DFT results

compound; functional; remark; thermochemical onset at 0 K [eV]
gas-phase dissociative electron attachment e⁻ + Mo(NtBu)2H → Mo(NtBu)2⁻ + H; PBE0-D3(BJ)//ωB97X-D3(BJ); not checked against measurements; 1.71